Simulation summary

[r2SCAN] AgAu3O4 (space group P-1): V/N = 15.7 Å³/atom